isolated slab with 2 metal-atom layers built from bulk P42/nmc Hf0.5Zr0.5O2 in the (001) orientation, indexed on a 3.6 × 3.6 × 5.2 Å cell, Hf and Zr in alternate planes, with 2 H2O taken up on each face per 26 Å² cell by PBEsol on r²SCAN+rVV10 geometries (remark: the same calculation in r2SCAN+rVV10 missed its lab check; it may have no barrier to the lower form; only metastable) => surface energy (mean of both faces, relative to the crystal and free H2O at 0 K) -0.11 J/m2
free-standing (010) slab of polar orthorhombic (Pca21) HfO2 with 2 cation layers, polar axis c, with 2 H2O taken up on each face per 26 Å² cell by r²SCAN+rVV10 (remark: this method missed its lab check) => surface energy (mean of both faces, relative to the crystal and free H2O at 0 K) -0.13 J/m2